Simulation summary

[PBEsol ΔSCF on r2SCAN+rVV10 geometries] Si(111), with one H on each top Si atom, C atom (in C2H2F3O2; bonded to H, 2 O and C) of reacted CF3COOH (turned into C2H2F3O2 (with H from the slab, on Si)), coverage 0.87 per nm² (remark: other products may be lower): core-level C 1s binding energy (from the vacuum level of the adsorbate-free surface, calibrated to one measured line) = 293.10 eV
[r2SCAN ΔSCF on r2SCAN+rVV10 geometries] α-cristobalite SiO2(101) with 4.9 single silanols per nm², C atom (in C6H8Ir; bonded to 2 H and 2 C; one of 2 alike) of the adsorbed product of the step O-H* + Ir(MeCp)(chd) → O-Ir(chd)* + MeCpH (chd = 1,3-cyclohexadiene), coverage 0.61 per nm² (remark: its lab check passed, but had no case like this; the product may have lower forms): core-level C 1s binding energy (from the vacuum level of the adsorbate-free surface, calibrated to one measured line) = 290.35 eV
[PBEsol ΔSCF on r2SCAN+rVV10 geometries] a-Al2O3 (7.2 OH/nm²), C atom (bonded to 3 H and C; 5.3 Å above the adsorbate-free surface's top heavy atom; one of 3 alike) of intact adsorbed Zr(NEtMe)4, coverage 0.45 × 10¹⁴ cm⁻² (remark: its lab check passed, but had no case like this; one small patch, and a learned potential made the glass; the surface is metastable, as it has a lower form; at best metastable, as a reacted form is lower; a bond of the surface opens): core-level C 1s binding energy (from the vacuum level of the adsorbate-free surface, calibrated to one measured line) = 290.20 eV
[PBEsol ΔSCF on r2SCAN+rVV10 geometries] amorphous HfO2 with a surface fluorine density of 6.7 nm⁻², C atom (bonded to H and 2 O) of intact adsorbed HCOOH, coverage 0.84 × 10¹⁴ cm⁻² (remark: its lab check passed, but had no case like this; one small patch, and a learned potential made the glass; the surface is metastable, as it has a lower form; at best metastable, as a reacted form is lower; a bond of the surface opens; less sure, as electrons probably drifted into a level that the hole pulls down): core-level C 1s binding energy (from the vacuum level of the adsorbate-free surface, calibrated to one measured line) = 294.64 eV